Computed values

Task: estimate the r2SCAN result for molybdenum-site gold in MoAl5 [P6322] (on 1 of 8 sublattice sites).
Answer: substitution energy 1.82 eV

Q: What does HSE12s+SOC give for the (001) surface of ScPtAl [Pnma] (7.5 Å film)?
A: The electronic density of states near the Fermi level (within about 0.2 eV) is 0.450 states/eV per atom.

Q: What does r²SCAN+D4 give for the (10-10) CaAg2In surface [P63/mmc] (d_slab = 4.1 Å)?
A: The surface energy σ is 1.05 J m⁻².

Task: estimate the optPBE-vdW result for nitrogen-site carbon (site 1 of 3) in HfNb2N3 [P-6m2] (on 1 of 24 sublattice sites).
Answer: electronic density of states near the Fermi level (within about 0.4 eV) 0.293 states/eV per atom

Q: What does PET-MAD-S 1.6 (machine-learned potential) give for SrScPt2Zn [I-4m2]?
A: The c44 is 29.03 GPa, the ν (Hill average) is 0.342, the longitudinal sound velocity vl (polycrystalline) is 3.627 km/s, the speed of sound (shear waves, polycrystal) is 1.775 km/s and the Debye temperature from elastic constants is 214.6 K.

Task: estimate the r²SCAN+SOC result for Hf4ScNb11C16 [Immm].
Answer: electronic density of states near the Fermi level (within about 0.4 eV) 0.301 states/eV per atom

Task: estimate the HISS+SOC result for the (010) surface of TiTe [Pnma] (11.0 Å film) (remark: doubtful).
Answer: calculated band gap 0.61 eV

Task: estimate the MACE-MPA-0 (machine-learned potential) result for the neutral indium vacancy (5-fold site) in CaPd2In7 [I4/mmm] (30-site supercell, all Δμ = 0 relative to the elemental phases).
Answer: defect formation energy 0.96 eV

Task: estimate the PET-OMAD-S (machine-learned potential) result for Zr2TaGe2 [P4/mbm].
Answer: average volume per atom 17.9 A^3/atom

Task: estimate the PBEsol result for RbUAuSe3 [Cmcm].
Answer: average volume per atom 27.3 A^3/atom

Q: What does LDA give for tin-site copper in SnSb2Te4 [R-3m] (on 1 of 4 sublattice sites) (remark: doubtful: it includes the strain energy of another functional's geometry)?
A: The substitution energy is 0.98 eV.

Q: What does PBEsol give for indium-site cadmium (site 2 of 4) in ScIn4Ga3N8 [Cm] (on 1 of 8 sublattice sites)?
A: The substitution energy is 2.13 eV.

Q: What does r²SCAN+SOC give for a neutral Al-on-Ge antisite in CoAl6Ge2 [P31m] (27-atom cell)?
A: The electronic density of states near the Fermi level (within about 0.4 eV) is 0.236 states/eV per atom.

Q: What does PET-OMat-S (machine-learned potential) give for boron-site carbon (3-fold site) in UFe2B6 [Immm] (on 1 of 18 sublattice sites)?
A: The substitution energy is 1.52 eV.

Task: estimate the HISS result for the (001) V2WSi6 surface [C222] (d_slab = 12.7 Å).
Answer: electronic density of states near the Fermi level (within about 0.2 eV) 0.115 states/eV per atom, spin polarisation of the electronic states near the Fermi level -99.28 % and largest atomic spin magnetic moment 2.354 μ_B

Task: estimate the HSE06 result for a slab cut parallel to the (110) plane of Sc3RuAg2 (slab thickness of about 9 Å, indexed in the ordered cell, Ag atoms nearest the surface replaced with Mg).
Answer: electronic density of states near the Fermi level (within about 0.2 eV) 0.763 states/eV per atom

Q: What does r2SCAN give for YAlN2 [Pna21]?
A: The calculated smallest direct gap is 2.862 eV.

Task: estimate the PBEsol result for the (11-20) surface of KGeVCl6 [P312] (13.0 Å film) (remark: doubtful: the result may have an error that comes from the set-up or the analysis).
Answer: largest atomic spin magnetic moment 1.896 μ_B

Task: estimate the r²SCAN+D3(BJ) result for a freestanding sheet of vanadium diselenide [P-6m2] (3 ML) (remark: doubtful).
Answer: CBM depth below vacuum 5.36 eV

Task: estimate the HSEsol result for the (110) ZrTi4 surface [I4/m] (d_slab = 13.9 Å).
Answer: calculated band gap 0.00 eV

Q: What does LDA give for neutral antisite tellurium on the tin sublattice in SnGeSeTe [R3m] (28-atom supercell) (remark: doubtful)?
A: The M_tot per cell is 0.000 μ_B and the largest atomic spin magnetic moment is 0.000 μ_B.

Q: What does r2SCAN give for palladium-site silver in MgPd3Au3 [P63/m] (on 1 of 12 sublattice sites)?
A: The electronic density of states near the Fermi level (within about 0.4 eV) is 0.304 states/eV per atom.

Task: estimate the optB86b-vdW result for the neutral molybdenum vacancy in W2MoS5Te [P3m1] (36-site supercell, all Δμ = 0 relative to the elemental phases) (remark: doubtful: it includes the strain energy of another functional's geometry).
Answer: defect formation energy 6.65 eV

Task: estimate the r2SCAN result for a neutral iron interstitial in Ti3FeS6 [P-31c] (40-atom supercell).
Answer: electronic density of states near the Fermi level (within about 0.4 eV) 0.510 states/eV per atom, spin polarisation of the electronic states near the Fermi level -50.83 %, M_tot per cell 17.91 μ_B and largest atomic spin magnetic moment 3.436 μ_B

Task: estimate the optB88-vdW result for Pb substituting for In (site 3 of 5) in Ca3In12Sn [P4/mmm] (1 in 24).
Answer: electronic density of states near the Fermi level (within about 0.4 eV) 0.496 states/eV per atom

Task: estimate the r2SCAN result for a neutral germanium interstitial in La2Pd3Ge5 [C2/c] (40-atom supercell).
Answer: maximum change in position of a host atom 0.522 Å

Task: estimate the r²SCAN+SOC result for Zr3Pt2PdZn3 [P31m].
Answer: electronic density of states near the Fermi level (within about 0.4 eV) 0.576 states/eV per atom

Q: What does HSE06+BSE give for Sc2TiO5 [Cmcm]?
A: The binding energy of the first direct exciton is 0.903 eV, the energy of the lowest optically active exciton is 4.104 eV and the n(589 nm) with excitonic effects is 2.189.

Q: What does PET-OMAD-S (machine-learned potential) give for the neutral titanium vacancy (next to 8 Ti) in Ti3Ir [Fm-3m] (32-site supercell, μ_Ir at the Ir-rich limit)?
A: The defect formation energy is -0.31 eV.

Q: What does PBEsol give for Ca2InGaP2 [P4mm]?
A: The average volume per atom is 23.6 A^3/atom.

Task: estimate the r²SCAN+rVV10 result for the (100) Rb2PdH4 surface [I4/mmm] (d_slab = 6.0 Å).
Answer: ionization potential 4.57 eV

Task: estimate the HSE06 result for AuCuSn2 [P3m1].
Answer: electronic density of states near the Fermi level (within about 0.4 eV) 0.294 states/eV per atom